DFT results

At the DFT-r2SCAN level, an O atom (neighbours Ga at 1.86 Å (which has 5 O), Zn at 1.91 Å (4 O), Zn at 1.94 Å (4 O); 2.46 Å from the defect) at interstitial H (charge 0; as H on metal; nearest metals Zn at 1.8 Å, Zn at 1.8 Å, Zn at 2.0 Å, Zn at 2.6 Å and Ga at 2.8 Å) in amorphous GaZnO_x (Ga/Zn = 1/2) (remark: a learned potential made the glass; the structure isn't a minimum in HSE06; this form is never the stable one in HSE06) shows a s-orbital spin population in the atom's PAW sphere of 0.001 electrons and a p spin population ρ_p inside the atom's PAW sphere of 0.068 electrons. At the DFT-r2SCAN level, a Zn atom (bonded to 5 O; 3.71 Å from the defect) at interstitial H (charge -1; as a hydroxyl; nearest metals Ga at 2.4 Å, Ga at 2.5 Å, Zn at 2.5 Å, Ga at 2.7 Å and Ga at 2.9 Å) in amorphous GaZnO_x (Ga/Zn = 1/1) (remark: not checked against measurements; a learned potential made the glass; metals trap two of the electrons, and in HSE06 such forms are almost never as stable as charge +1; includes a lasting rearrangement of the glass; without the cell's charged background, about 0.2 eV higher per unit of positive charge; with the core hole its sign may differ) shows an initial-state Zn 1s binding energy relative to the average for zinc in the defect-free film of -0.29 eV and an initial-state contribution to the Zn 1s binding energy shift, referenced to the same atom with no defect present of 0.05 eV. According to r2SCAN+rVV10, ZnO, layered hexagonal, buckling suppressed by constraint, Sr dopant on 25% of cation sites (stress-free, one quasi-random Zn36Sr12O48 cell) (remark: not checked against measurements) has an energy difference from the wurtzite phase, E − E_wurtzite of 140.0 meV per formula unit. At the transition-state theory on r2SCAN+rVV10 level, the reaction Ru(EtCp)2 → C14H17Ru* + H* (by C-H scission, and then H2O leaves to the gas; Ru(EtCp)2 = bis(ethylcyclopentadienyl)ruthenium) at a full inhibitor layer of (dimethylamino)trimethylsilane (bound by SiMe3(NMe2) + H* → SiC3H9* + C2H7N; 2.8 per nm²) on Cu2O(100) with 5.6 bridging OH per nm² (a model of copper's native oxide) (1.43 nm² cell, gas at 10 Pa) (remark: not checked against measurements; a surface atom is drawn up, over an unknown barrier; with estimated vibrations) shows an E_A (Arrhenius) for volatile product desorption at 250 °C of 1.34 eV, a log₁₀ of the Arrhenius prefactor for desorption of the gaseous reaction product, in s⁻¹, at 250 °C of 16.5 and a log10 k_des (k_des in s⁻¹) for the gaseous product at 250 °C of 3.6. At the rev-vdW-DF2 level, CH3C on Co(0001) (0.85 nm² cell) shows a Φ at 9.4 adsorbates per nm² of 3.34 eV, a mean net charge per adsorbate from Bader analysis, coverage 9.4 per nm² of -0.42 e, a Φ at 10.6 adsorbates per nm² of 3.29 eV and a mean net charge per adsorbate from Bader analysis, coverage 10.6 per nm² of -0.41 e. According to DFT-PBEsol, Al substituting for Si at the Σ9 (221)[1-10] symmetric tilt grain boundary in fluorite CoSi2 (one solute atom per 1.27 nm²) (remark: not checked against measurements) has an effect of solute on work of separation, per solute atom, Rice-Wang (positive = cohesion-enhancing, negative = embrittling), without solute rearrangement to other surface sites of 0.28 eV. At the DFT-PBEsol level, interstitial Br diffusion in β-Ga2O3 [C2/m] (path: the lowest for long-range travel along one line, charge +1) (remark: not a true saddle in this method; not checked against measurements) shows an activation barrier for hopping of -0.04 eV, a ΔV_m (> 0 if the migration barrier rises under compression) of -2.8 Å3, a strain derivative of the migration barrier for biaxial strain in the (001) plane (tensile positive) of 43 meV/% and a strain sensitivity of the diffusion (migration) barrier, ∂E_m/∂ε, uniaxial stress along [100], tension positive of -62 meV/%. At the PBE0-D3(BJ)/SMD//B3LYP-D4 level, the aqueous NbO(OH)2-ONbO(OH)2 + HF reaction (Nb–O cleavage, Nb2O5 cluster model) (3 further explicit waters, etchant at 1 mol/L, a path on which the metal first binds the new group) (remark: this method missed its lab check; no saddle was found, so a constrained structure stands in for it; includes the metal's uptake of water; the metal may hold too few waters; forms with a further bridge, which can be much lower, were left out) shows a Gibbs energy of the Nb–O cleavage transition state (TS2) at 25 °C measured from the reactants at infinite separation of 1.9 kJ mol⁻¹.